## the gas-phase reaction YBr → Y + Br
PBE0-D3(BJ) results
Y-Br distance to the leaving ligand in the reactant: 2.537 Å
total Wiberg-Mayer bond order to the leaving ligand: 1.16
relaxed force constant of the bond that breaks: 173 N/m
Bader charge on the leaving ligand in the reactant: -0.71 e
electronic dissociation energy to unrelaxed fragments: 453 kJ/mol